At the DFT (r2SCAN) level, Mg$_2$Pt$_6$B in Fm$\bar{3}$m shows a N(E) within ~0.4 eV of E$_F$ of 0.464 states/eV per atom.
According to PET-OMat-S (machine-learned potential), ordered Hf$_{2.5}$Zr$_{0.5}$Co$_2$ in P4/mmm has a C44 of 54.32 GPa, a Hill-averaged Poisson ratio of 0.328, a longitudinal sound speed in the polycrystalline material of 4.161 km s⁻¹, a polycrystalline shear wave velocity of 2.107 km s⁻¹ and a Θ$_D$ (elastic) of 273.2 K.
At the HSEsol+SOC level, the (001) surface of PtBiS in P213 (6.3 Å film) shows a calculated E$_g$^dir of 0.636 eV.
According to DFT-PBEsol, a slab cut parallel to the (100) plane of YZnGa$_3$ (~8 Å thick, outermost Ga replaced by In) has a calculated band gap E$_g$ of 0.00 eV.